Fe2Sn(PO4)3 [R-3c]
functional: r2SCAN+U shifted to the HSE06 gap
long-wavelength refractive index: 1.95
high-frequency relative permittivity: 3.81
refractive index at 589 nm: 1.83
long-wavelength refractive-index anisotropy: 0.153
optical anisotropy Δn (589 nm): 0.314
lowest photon energy with direct absorption coefficient α_dir ≥ 1 μm⁻¹: 1.88 eV

Rb2Cr2O7 [P-1]
functional: r2SCAN shifted to the HSE06 gap
long-wavelength refractive index: 1.87
high-frequency relative permittivity: 3.49
refractive index at 589 nm: 1.93
long-wavelength refractive-index anisotropy: 0.117
optical anisotropy Δn (589 nm): 0.128
Abbe number Vd: 19
lab value: Rb2Cr2O7 (phase not stated): refractive index = 1.824 (at 589 nm, greatest principal value)

ThEuF6 [Cmme]
functional: r2SCAN shifted to the HSE06 gap
long-wavelength refractive index: 1.55
high-frequency relative permittivity: 2.41
refractive index at 589 nm: 1.58
long-wavelength refractive-index anisotropy: 0.016
optical anisotropy Δn (589 nm): 0.021
Abbe number Vd: 28

ordered Ba0.75Ca0.25Te [Cmmm]
functional: r2SCAN+rVV10 shifted to the HSE06 gap
long-wavelength refractive index: 2.37
high-frequency relative permittivity: 5.59
refractive index at 589 nm: 2.58
long-wavelength refractive-index anisotropy: 0.005
optical anisotropy Δn (589 nm): 0.009
lowest photon energy with direct absorption coefficient α_dir ≥ 1 μm⁻¹: 2.64 eV

Cu4SiP8 [I41/a]
functional: r2SCAN shifted to the HSE06 gap
long-wavelength refractive index: 3.60
high-frequency relative permittivity: 12.9
refractive index at 589 nm: 4.41
long-wavelength refractive-index anisotropy: 0.089
optical anisotropy Δn (589 nm): 0.003
lowest photon energy with direct absorption coefficient α_dir ≥ 1 μm⁻¹: 2.13 eV

V2Bi24O41 [P222]
functional: r2SCAN shifted to the HSE06 gap with spin–orbit coupling
long-wavelength refractive index: 2.39
high-frequency relative permittivity: 5.70
refractive index at 589 nm: 2.52
long-wavelength refractive-index anisotropy: 0.054
optical anisotropy Δn (589 nm): 0.085
lowest photon energy with direct absorption coefficient α_dir ≥ 1 μm⁻¹: 2.78 eV

C2H12MoN6O4 [P21/m]
functional: r2SCAN+rVV10 shifted to the HSE06 gap
long-wavelength refractive index: 1.71
high-frequency relative permittivity: 2.92
refractive index at 589 nm: 1.73
long-wavelength refractive-index anisotropy: 0.093
optical anisotropy Δn (589 nm): 0.098
Abbe number Vd: 38

C22H32CoN2O10 [P1]
functional: r2SCAN+rVV10 shifted to the HSE06 gap
long-wavelength refractive index: 1.64
high-frequency relative permittivity: 2.68
refractive index at 589 nm: 1.66
long-wavelength refractive-index anisotropy: 0.135
optical anisotropy Δn (589 nm): 0.146
Abbe number Vd: 48

Np2CuAgO8 [P-1]
functional: r2SCAN shifted to the HSE06 gap
long-wavelength refractive index: 2.61
high-frequency relative permittivity: 6.81
long-wavelength refractive-index anisotropy: 0.273
optical anisotropy Δn (589 nm): 1.484
lowest photon energy with direct absorption coefficient α_dir ≥ 1 μm⁻¹: 1.98 eV
calculated onset energy in excess of the band gap Eg: 0.12 eV

TlNaTeCl6 [P-31c]
functional: r2SCAN shifted to the HSE06 gap with spin–orbit coupling
long-wavelength refractive index: 2.06
high-frequency relative permittivity: 4.23
refractive index at 589 nm: 2.21
long-wavelength refractive-index anisotropy: 0.019
optical anisotropy Δn (589 nm): 0.026
lowest photon energy with direct absorption coefficient α_dir ≥ 1 μm⁻¹: 2.68 eV

C6H14F4N2O2Zr [P-1]
functional: r2SCAN+rVV10 shifted to the HSE06 gap
long-wavelength refractive index: 1.60
high-frequency relative permittivity: 2.54
refractive index at 589 nm: 1.61
long-wavelength refractive-index anisotropy: 0.069
optical anisotropy Δn (589 nm): 0.078
Abbe number Vd: 50

YCsTe2 [R-3m]
functional: r2SCAN shifted to the HSE06 gap with spin–orbit coupling
long-wavelength refractive index: 2.45
high-frequency relative permittivity: 6.02
refractive index at 589 nm: 2.76
long-wavelength refractive-index anisotropy: 0.103
optical anisotropy Δn (589 nm): 0.207
lowest photon energy with direct absorption coefficient α_dir ≥ 1 μm⁻¹: 2.57 eV

C14H12O8S4 [P-1]
functional: r2SCAN+rVV10 shifted to the HSE06 gap
long-wavelength refractive index: 1.91
high-frequency relative permittivity: 3.63
refractive index at 589 nm: 1.79
long-wavelength refractive-index anisotropy: 0.459
optical anisotropy Δn (589 nm): 0.657
lowest photon energy with direct absorption coefficient α_dir ≥ 1 μm⁻¹: 1.59 eV

spinel CdIn2O4 [Fd-3m]
functional: r2SCAN shifted to the HSE06 gap
long-wavelength refractive index: 1.99
high-frequency relative permittivity: 3.98
refractive index at 589 nm: 2.08
lowest photon energy with direct absorption coefficient α_dir ≥ 1 μm⁻¹: 2.93 eV
calculated onset energy in excess of the band gap Eg: 0.41 eV
lowest photon energy with direct absorption coefficient α_dir ≥ 10 μm⁻¹: 3.52 eV

Tl3B12H12Cl [R-3m]
functional: r2SCAN shifted to the HSE06 gap with spin–orbit coupling
long-wavelength refractive index: 2.03
high-frequency relative permittivity: 4.14
refractive index at 589 nm: 2.09
long-wavelength refractive-index anisotropy: 0.012
optical anisotropy Δn (589 nm): 0.014
Abbe number Vd: 24

C4H8BF4N5 [P-1]
functional: r2SCAN+rVV10 shifted to the HSE06 gap
long-wavelength refractive index: 1.60
high-frequency relative permittivity: 2.56
refractive index at 589 nm: 1.63
long-wavelength refractive-index anisotropy: 0.334
optical anisotropy Δn (589 nm): 0.368
Abbe number Vd: 34

YAsSe4 [P-1]
functional: r2SCAN+rVV10 shifted to the HSE06 gap
long-wavelength refractive index: 2.72
high-frequency relative permittivity: 7.40
refractive index at 589 nm: 3.17
long-wavelength refractive-index anisotropy: 0.299
optical anisotropy Δn (589 nm): 0.416
lowest photon energy with direct absorption coefficient α_dir ≥ 1 μm⁻¹: 1.69 eV

C5H4N2O4Zn [P21/c]
functional: r2SCAN+rVV10 shifted to the HSE06 gap
long-wavelength refractive index: 1.70
high-frequency relative permittivity: 2.90
refractive index at 589 nm: 1.73
long-wavelength refractive-index anisotropy: 0.187
optical anisotropy Δn (589 nm): 0.201
Abbe number Vd: 39

Pt2CsSe3 [R-3m]
functional: r2SCAN+rVV10 shifted to the HSE06 gap
long-wavelength refractive index: 2.90
high-frequency relative permittivity: 8.42
refractive index at 589 nm: 3.86
long-wavelength refractive-index anisotropy: 0.623
optical anisotropy Δn (589 nm): 1.635
lowest photon energy with direct absorption coefficient α_dir ≥ 1 μm⁻¹: 1.84 eV

Pa2TlK3Se6 [C2/m]
functional: r2SCAN+rVV10 shifted to the HSE06 gap
long-wavelength refractive index: 2.26
high-frequency relative permittivity: 5.09
refractive index at 589 nm: 2.41
long-wavelength refractive-index anisotropy: 0.215
optical anisotropy Δn (589 nm): 0.320
lowest photon energy with direct absorption coefficient α_dir ≥ 1 μm⁻¹: 2.22 eV

PuSrK2O4 [P2/m]
functional: r2SCAN shifted to the HSE06 gap
long-wavelength refractive index: 1.81
high-frequency relative permittivity: 3.29
refractive index at 589 nm: 1.85
long-wavelength refractive-index anisotropy: 0.137
optical anisotropy Δn (589 nm): 0.153
Abbe number Vd: 34

C7H17Br2MnNO4 [P21]
functional: r2SCAN+rVV10 shifted to the HSE06 gap
long-wavelength refractive index: 1.62
high-frequency relative permittivity: 2.64
refractive index at 589 nm: 1.64
long-wavelength refractive-index anisotropy: 0.027
optical anisotropy Δn (589 nm): 0.029
Abbe number Vd: 53

RhPSe [Pca21]
functional: r2SCAN shifted to the HSE06 gap
long-wavelength refractive index: 3.93
high-frequency relative permittivity: 15.4
refractive index at 589 nm: 5.00
long-wavelength refractive-index anisotropy: 0.076
optical anisotropy Δn (589 nm): 0.337
lowest photon energy with direct absorption coefficient α_dir ≥ 1 μm⁻¹: 2.20 eV

Sr2CdBiAs [Cmc21]
functional: r2SCAN shifted to the HSE06 gap with spin–orbit coupling
long-wavelength refractive index: 3.38
high-frequency relative permittivity: 11.5
refractive index at 589 nm: 4.02
long-wavelength refractive-index anisotropy: 0.149
optical anisotropy Δn (589 nm): 0.284
lowest photon energy with direct absorption coefficient α_dir ≥ 1 μm⁻¹: 0.69 eV